Simulation summary

According to HSE06, intermetallic AgTaNbMo3 (Cmm2) has a calculated energy band gap of 0.00 eV.

According to DD-PBE0, the francium rubidium tantalum oxide FrRb2TaO4 (I-42m) (+1% biaxial strain in the (001) plane) has a calculated energy band gap of 6.58 eV.